First-principles data

Sn5Ge4Si3 (Cm), neutral Si-on-Sn antisite (next to 1 Ge, 1 Si and 2 Sn), 36-atom cell, from the pure elements by DFT (r2SCAN) -> E_f -0.34 eV
Cd3S2Te (P63mc), neutral Cd antisite on the Te site, 48 atoms per supercell, pure elements as reference by DFT (r2SCAN) -> E_f 2.94 eV
VSnS3Te (P3m1), neutral S antisite on the Sn site, 24 atoms per supercell, pure elements as reference by rVV10 -> E_f 2.51 eV
monoclinic sodium hydroxide, neutral H monovacancy, 24 atoms per supercell, pure elements as reference by WC (remark: doubtful: it includes the strain energy of another functional's geometry) -> E_f 2.89 eV
MnIrPt2 (P4/mmm), neutral Mn antisite on the Pt site, 32 atoms per supercell, pure elements as reference by DFT (PBEsol) -> E_f -0.12 eV
In4GaAl2As7 (R3m), neutral F interstitial, 42-atom cell, from the pure elements by DFT (PBEsol) -> E_f -2.16 eV
Cs2TeI4 (I4/mmm), neutral I vacancy, 28-atom cell, from the pure elements by DFT (PBEsol) -> E_f 1.78 eV
K6MnTe4 (P63mc), neutral Te monovacancy (8-fold site), 44 atoms per supercell, pure elements as reference by DFT (PBEsol) -> E_f 3.54 eV
MnAu4Al2 (I4/mmm), neutral Al monovacancy, 28 atoms per supercell, pure elements as reference by hybrid DFT (HSE06) (remark: doubtful: it includes the strain energy of another functional's geometry) -> E_f 1.20 eV
In2GaSb3 (P3m1), neutral In monovacancy (site 3 of 4), 36 atoms per supercell, pure elements as reference by DFT (PBEsol) (remark: doubtful) -> E_f 1.92 eV
LaCrP2O8 (P-3), neutral O monovacancy (3-fold site), 36 atoms per supercell, pure elements as reference by r2SCAN+rVV10 -> E_f 4.69 eV
Ta2WMoSe8 (P1), neutral Mo antisite on the Se site (site 7 of 8), 24 atoms per supercell, pure elements as reference by TM (remark: doubtful: it includes the strain energy of another functional's geometry) -> E_f 4.14 eV
Re4Al11 (P-1), neutral Al monovacancy (site 4 of 6), in the rhenium-rich limit, using a cell of 30 atoms by MACE-MPA-0 (machine-learned potential) -> E_f 1.44 eV
Fe3Co7Pd2 (Pmmm), neutral Pd antisite on the Fe site (next to 8 Co and 4 Fe), 36 atoms per supercell, pure elements as reference by r2SCAN+rVV10 (remark: doubtful: it includes the strain energy of another functional's geometry) -> E_f 0.06 eV
ZrTaIr6 (P4/mmm), neutral Zr antisite on the Ir site (site 1 of 2), 32 atoms per supercell, pure elements as reference by rev-vdW-DF2 (remark: doubtful: it includes the strain energy of another functional's geometry) -> E_f 1.05 eV
Ca2ZrPt3Ge4 (P-4m2), neutral Pt monovacancy (8-fold site), 30 atoms per supercell, pure elements as reference by DFT (PBEsol) -> E_f 2.76 eV